Calculated properties

Compound & Symmetry & Case & Functional & Remark & DOS within ~0.2 eV of E_F [states/eV per atom] \\
\hline
Mg2Pt & I4/mcm, no. 140 & cell parameters taken from Mg2Ni & TPSS & - & 0.257 \\
V3Mo5 & P4/mmm & at 12 GPa & HSE12s+SOC & doubtful: the average over energy may be far from the value at the Fermi level itself, and can even change the other way & 0.453 \\